Calculated properties

[DFT-r2SCAN] rhombohedral Li2PaSbO6 in R-3, #148: ab-plane hole mass = 1.7 mₑ, c-axis hole effective mass = 0.96 mₑ
[DFT-r2SCAN] K2Zn5As4 in Cmcm: mh* (∥ a) = 0.21 mₑ, b-axis hole effective mass = 0.96 mₑ, c-axis hole effective mass = 1.1 mₑ